Compound & Case & Method & Remark & Energy of the molecule beside the bond before it reacts (relative to the free gas and the empty glass) [eV] \\
\hline
H12Si108 model of a-Si:H with 10% H & reaction Si-H + NH3 → Si-NH2 + H2 of one molecule with one Si-H bond, attack on Si at one representative 1.5 Å bond, its nearest-neighbour distances being 1.50 Å to H and 2.35, 2.36 and 2.36 Å to Si, with the outgoing H attached to 1 Si & r²SCAN+rVV10 & not checked against measurements; a learned potential made the glass; some cells of the glass have a lower form & 1.19 \\
borophosphosilicate glass with three B and two P to 14 Si (modelled as Si28B6P4O75) & reaction P-O + HCl → P-Cl + H-O of one molecule with one P-O bond, at one 1.57 Å bond picked as typical, with the attacked P bonded to 4 O, and the leaving O to 1 P and 1 Si at an angle of 123° to the bond & rev-vdW-DF2 on r²SCAN+rVV10 geometries & not checked against measurements; the glass is a bond-switching model & -0.43 \\
amorphous Si40O70 (SiOₓ, x = 1.75) & reaction Si-O + H2 → Si-H + H-O of one molecule with one Si-O bond, for a single 1.65 Å bond selected for its low transition-state energy, attacked Si coordinated by 2 O and 2 Si, leaving O by 2 Si, Si–O–Si angle 146° & PBE0-D3(BJ) on r²SCAN+rVV10 geometries & not checked against measurements; the glass is a bond-switching model & -0.12 \\
silicon-rich hydrogenated amorphous silicon nitride (SiN:H) with 13% H (modelled as Si52N56H16) & reaction Si-H + H2 → Si-H + H2 of one molecule with one Si-H bond, at one 1.49 Å bond picked for a low transition state, with the attacked Si bonded to 1 H, 2 N and 1 Si, and the leaving H to 1 Si & rev-vdW-DF2 on r²SCAN+rVV10 geometries & not checked against measurements; the glass is a bond-switching model & -0.11 \\
a-InGaZnO4 & reaction Ga-O + H2O → Ga-OH + H-O of one molecule with one Ga-O bond, one reaction site chosen for a low transition state: 1.91 Å bond, attacked Ga 5-fold coordinated by O, leaving O linked to 2 Ga and 1 In, making angles of 104° and 105° with the bond & PBE0-D3(BJ) on r²SCAN+rVV10 geometries & not checked against measurements; a learned potential made the glass; other bonds change too; the search is unsure in glasses with a metal & -1.08 \\
a-GeSe & reaction Ge-Ge + H2 → Ge-H + H-Ge of one molecule with one Ge-Ge bond, at one 2.65 Å bond selected for low transition-state energy, attacked Ge coordinated by 2 Se and 2 Ge, leaving Ge by 2 Se and 2 Ge, its other bonds at 92°, 114° and 116° to the breaking bond & PBE0-D3(BJ) on r²SCAN+rVV10 geometries & not checked against measurements; a learned potential made the glass & 0.13 \\
OSG network (SiCOH) of composition Si30C10O55H30 with a third as many CH3 groups as silicon atoms & reaction Si-O + H2S → Si-SH + H-O of one molecule with one Si-O bond, for a single site chosen for its low-energy product, bond length 1.63 Å, the Si under attack bound to 3 O and 1 C and the departing O to 2 Si at 151° to that bond & r²SCAN+rVV10 & not checked against measurements; the glass is a bond-switching model & 0.03 \\
a-Al3O3N & reaction Al-N + NH3 → Al-NH2 + H-N of one molecule with one Al-N bond, at a representative 1.92 Å Al–N bond, with the attacked Al coordinated by 2 O and 2 N, and the leaving N by 4 Al at 100°, 101° and 113° to that bond & r²SCAN on r²SCAN+rVV10 geometries & not checked against measurements; a learned potential made the glass; other bonds change too; the search is unsure in glasses with a metal; includes a lasting rearrangement of the glass & 1.77 \\